First-principles data

crystal, symmetry, functional, ΔH_f [eV atom⁻¹]
BaCu2Si, P6_3/mmc, LDA, -0.28